DFT results

## Cu [Fm-3m, No. 225], Co_Cu–Mn_Cu defect pair, 108-site cell, d = 3.57 Å (sites 3.57 Å apart), 4 host neighbours in common, FM-aligned moments
r2SCAN meta-GGA results
remark: a lower filling of the d orbitals may be missing
magnetic moment of Co: 1.87 μB
magnetic moment of Mn: 3.93 μB